First-principles data

r2SCAN meta-GGA gives an ordered alloy with Sn on 1 of 8 Si sites in silicon [Fd-3m, no. 227] (neutral Si7Sn cell of symmetry P-43m, in tension along [111], other stresses relaxed) a transverse strain ε_⊥ orthogonal to [1-10] and the load under an applied tensile strain of 1% of -0.2 %, a transverse strain ε_⊥ orthogonal to [1-10] and the load under an applied tensile strain of 2.5% of -0.4 %, a transverse strain ε_⊥ orthogonal to [1-10] and the load under an applied tensile strain of 5% of -0.8 %, a transverse strain ε_⊥ orthogonal to [1-10] and the load under an applied tensile strain of 7.5% of -1.1 %, a transverse strain ε_⊥ orthogonal to [1-10] and the load under an applied tensile strain of 10% of -1.3 % and a transverse strain ε_⊥ orthogonal to [1-10] and the load under an applied tensile strain of 12.5% of -1.5 %.